Computed values

Calculations on hexagonal MgCdCu3Si in P63mc, No. 186 with DFT-PBEsol yield an enthalpy of mixing ΔH_mix from the P63/mmc end members Mg2Cu3Si and Cd2Cu3Si of -16.44 meV per atom.

Calculations on MgCd3Cu6Si2 in P3m1 with DFT-PBEsol yield an enthalpy of mixing ΔH_mix from the P63/mmc end members Mg2Cu3Si and Cd2Cu3Si of -8.666 meV per atom.